{"formula": "NiCl₂ surface with (10-14) orientation", "case": "ligand transfer Cl* + SiI(CH3)3 → I* + SiCl(CH3)3, which hands I to a top Ni atom (originally bonded to 5 Cl), 1.44 nm² cell", "xc": "rev-vdW-DF2//r2SCAN+rVV10", "remark": "not checked against measurements; includes a rearrangement after desorption", "energy of the desorbed gaseous product relative to its adsorbed state [eV]": -0.14}